HISS predicts that NaO3 in P21, monoclinic (under 20 GPa pressure) (remark: doubtful: the cell's symmetry or starting geometry may have kept it from a lower structure) has a lowest Γ-point phonon frequency excluding acoustic modes (imaginary reported as negative) of 85.38 cm⁻¹. hybrid DFT (HSE06) gives HfZrCN in P-6m2, hexagonal a DOS within ~0.2 eV of E_F of 0.208 states/eV per atom. DFT (PBEsol) gives YAgSSe in Cmm2, orthorhombic (under uniaxial strain of +0.75% in the [010] direction) (remark: doubtful) a direction-averaged optical dielectric constant of 9.082 and a long-wavelength refractive index n_∞ averaged over polarisation directions of 3.014. DFT (r2SCAN) predicts that CoGe2 in Cmce (+5.4% shear strain between [001] and [100]) has a DOS within ~0.4 eV of E_F of 0.404 states/eV per atom, an E(ε) − E(0) of 9.252 meV/atom and a shear component of the stress tensor of 3.875 GPa. DFT (r2SCAN) predicts that In3SbSe2 in I4/mmm, tetragonal (under uniaxial strain of +0.8% in the [110] direction) has a lowest Γ-point phonon frequency excluding acoustic modes (imaginary reported as negative) of 11.06 cm⁻¹. DFT (r2SCAN) predicts that Mg2ZnAs2 in P3m1, trigonal (-0.75% (0001) biaxial strain) has a mean atomic volume of 19.8 Å³/atom. hybrid DFT (HSE06) predicts that Nb2Si3C5 in R3m, rhombohedral has a computed band gap E_g of 0.00 eV. DFT (PBEsol) predicts that NbCu5 in F-43m (remark: without LO-TO splitting) has a highest Γ-point phonon frequency of 399 cm⁻¹. hybrid DFT (HSE06) gives BaAgSb in I41md, tetragonal a computed band gap E_g of 0.67 eV. SevenNet-l3i5 (machine-learned potential) predicts that LaPtAl4Ge2 in R-3m, rhombohedral has an E_form of -0.70 eV per atom. GFN1-xTB (tight binding) predicts that Al3PAs2 in Imm2, orthorhombic has a bulk modulus K of 68 GPa. DFT (r2SCAN) predicts that VSn in I4/mmm, tetragonal has a basal-plane resistivity due to electron-phonon scattering at room temperature of 40.35 uOhm cm, a phonon-limited electrical resistivity ρ_c at room temperature of 292.4 uOhm cm, an electron-phonon coupling parameter of 0.567 and an electronic MFP λ_e (T = 300 K) of 2.826 nm. DFT (PBEsol) gives NaLi3Be2Te4 in Cm a v_t (polycrystal) of 1.675 km/s and a Debye characteristic temperature from elastic data of 198.1 K. DFT (r2SCAN) predicts that ScPdCuGe2 in I-4m2, tetragonal (-2.4% (001) biaxial strain) (remark: without LO-TO splitting) has a highest Γ-point phonon frequency of 304 cm⁻¹. SevenNet-l3i5 (machine-learned potential) gives TaCuGe in P4/nmm, tetragonal a c44 of 43.51 GPa, a Hill-averaged Poisson ratio of 0.392, a polycrystalline longitudinal sound velocity of 4.336 km/s, a v_t (polycrystal) of 1.830 km/s and a Debye characteristic temperature from elastic data of 250.3 K. MACE-MPA-0 (machine-learned potential) predicts that KRbI2O6 in Pm (remark: doubtful: the cell and its end members may not have kept one structure) has a RbIO3–KIO3 mixing energy (Pmn21 endmembers as reference) of 1.801 meV/atom.